First-principles data

Experiment gives unstrained AgAlS2 (chalcopyrite, I-42d) a band gap of 3.13 eV. At the DD-PBE0 level, chalcopyrite AgAlS₂ (under uniaxial strain of +1% in the [001] direction) shows a calculated band gap E_g of 3.38 eV.